CoHf2 [I4/mcm]
functional: r²SCAN
bulk resistivity × MFP, c direction: 15.56 10⁻¹⁶ Ω m²

AlAgSSe [I2_12_12_1]
functional: GGA-PBEsol
lowest optical phonon frequency at Γ (imaginary shown as negative): 12.78 cm⁻¹
mean electronic dielectric constant ε∞: 6.746
mean κ_lat (T = 300 K): 0.757 W/(m·K)
κl,avg (300 K, no isotope scattering): 0.759 W/(m·K)
long-wavelength refractive index n∞ averaged over polarisation directions: 2.597

SrSiAs2 [I-42d]
functional: GGA-PBEsol
formation energy per atom: -0.61 eV per atom

ordered GaAs0.8Sb0.2 [Imm2]
functional: r2SCAN+D3(BJ)-ATM
cell volume per atom: 23.6 Å³ per atom

In3Te4 [R-3m], +1.5% uniaxial strain along [1-100], other dimensions held
functional: r2SCAN+D3(BJ)-ATM+SOC
average DOS within approximately ±0.2 eV of the Fermi level: 0.205 states/eV per atom

Sc6O [P-31m], at 1.5 GPa
functional: r²SCAN
cell parameter a: 5.666 Å
unit-cell parameter c: 5.180 Å
D_calc: 3.295 g cm⁻³
avg. NN distance rNN: 2.231 Å
minimum first-shell distance around Sc: 2.231 Å
maximum distance from Sc to its first-shell neighbors: 2.231 Å

ordered Mg0.5Zn0.5Se0.5S0.5 [I4_1md]
functional: GGA-PBEsol
lowest optical phonon frequency at Γ (imaginary shown as negative): -60.79 cm⁻¹

RuPdCaGe2 [I-4m2]
functional: rev-vdW-DF2
average DOS within approximately ±0.4 eV of the Fermi level: 0.433 states/eV per atom